| Formula | Symmetry | Functional | Result |
|---|---|---|---|
| tetragonal YPdSn2 | P4/nmm, tetragonal | DFT (r2SCAN) | mean Bader charge on yttrium atoms 1.64 e; mean Bader charge on palladium atoms -0.86 e; mean Bader charge on tin atoms -0.39 e |
| rhombohedral BaSrPdIn | R3m, rhombohedral | r2SCAN+rVV10 | abs. cross section per particle volume (small sphere in water, 400–700 nm) 45 μm²/μm³; abs. cross section per particle volume (small sphere in water, 700–1350 nm) 7.3 μm²/μm³ |
| cubic ordered RbIn0.5Ga0.5Br3 | Fm-3m, cubic | r2SCAN+rVV10 | volume per atom 34.0 Å³/atom |
| cubic copper(I) hexafluorophosphate | Fm-3m, cubic | DFT (r2SCAN) | shear modulus of elasticity 4.2 GPa; Young's modulus (Y) 12.1 GPa; Poisson coefficient 0.45; ρ_calc 3.08 g/cm^3; bulk modulus under hydrostatic loading 43.1 GPa; elastic anisotropy (universal index) 1.1 |
| tetragonal LaVGe | P4/nmm, tetragonal | DFT (r2SCAN) | volume per atom 22.6 Å³/atom |
| Mn2AsP | Pmma | DFT (r2SCAN) | reflectance at a wavelength of 450 nm 40 %; reflectance at a wavelength of 550 nm 53 %; reflectance at a wavelength of 633 nm 57 %; reflectance at a wavelength of 650 nm 58 % |
| monoclinic Cs8HfMo6O24 | C2/m, monoclinic | DFT (r2SCAN) | electron effective mass m* 9.30 m0 |
| Sr2AgGe2 | C2/m | DFT (r2SCAN) | Vzz at the Ag nucleus 16.7 ×10²¹ V/m²; quadrupole asymmetry parameter for silver 0.21 |